{"formula": "Ba2AgAuAs2", "sg": "P-6m2", "xc": "PET-OMat-S (machine-learned potential)", "polycrystalline shear modulus in the Voigt-Reuss-Hill approximation [GPa]": 28.17, "E_VRH [GPa]": 70.83, "elastic stiffness c11 [GPa]": 105.3, "elastic stiffness c12 [GPa]": 36.69, "elastic stiffness c13 [GPa]": 25.96, "elastic stiffness c33 [GPa]": 65.14}
{"formula": "LiGaPb2O6", "sg": "P-31m", "xc": "PBEsol", "polycrystalline shear modulus in the Voigt-Reuss-Hill approximation [GPa]": 61.92, "E_VRH [GPa]": 161.3, "elastic stiffness c11 [GPa]": 251.7, "elastic stiffness c12 [GPa]": 126.7, "elastic stiffness c13 [GPa]": 72.22, "elastic stiffness c33 [GPa]": 202.3}
{"formula": "Pb2CdSnTe4", "sg": "P2/m", "xc": "SevenNet-0 (machine-learned potential)", "polycrystalline shear modulus in the Voigt-Reuss-Hill approximation [GPa]": 17.00, "E_VRH [GPa]": 44.36, "ν (Hill average)": 0.305}
{"formula": "PdSnS4", "sg": "P-1", "xc": "r2SCAN+D3(BJ)", "polycrystalline shear modulus in the Voigt-Reuss-Hill approximation [GPa]": 27.68, "E_VRH [GPa]": 69.16, "ν (Hill average)": 0.249}